PSG with a cation fraction P/(P + Si) of 1/9 (model Si32P4O74), reaction P=O + H2 → P(H)-OH of one molecule with one P=O bond, at one 1.46 Å double bond between the attacked P (bonded to 4 O) and O (bonded to 1 P), selected for its low transition state | r2SCAN+rVV10 (remark: the glass is a bond-switching model) | zero-point correction to the energy of the molecule beside the bond before it reacts (relative to the free gas and the empty glass): 0.10 eV | zero-point correction to the reaction energy (from the free gas and the empty glass): 0.27 eV